DFT results

Compound & Space group & System & Method & Remark & Energy of formation [eV/atom] \\
\hline
ScIn$_{2}$AlGaN$_{5}$ & Cm & - & r²SCAN+SOC & - & -0.8 \\
CdGeO$_{3}$ (cadmium metagermanate) & C2/c & - & PBEsol & - & -1.5 \\
Al$_{11}$InP$_{2}$Sb$_{10}$ & Amm2 & - & BEEF-vdW & doubtful: it includes the strain energy of another functional's geometry & -0.2 \\
Rb2PdSSe & Cm & - & LAK & doubtful: it includes the strain energy of another functional's geometry & -1.1 \\
RbWCl$_{6}$ & R$\bar{3}$m & - & r²SCAN+SOC & doubtful: it includes the strain energy of another functional's geometry & -1.4 \\
Ti8CoIr7Rh8 & P2 & - & r2SCAN & - & -0.7 \\
In5GaAsPSb4 & Cm & - & SCAN & doubtful: it includes the strain energy of another functional's geometry & -0.2 \\
AuNbS$_{3}$ & P2$_{1}$/m & 2D slab, 1 layer & SevenNet-l3i5 (machine-learned potential) & doubtful: it includes the strain energy of another functional's geometry & -0.6 \\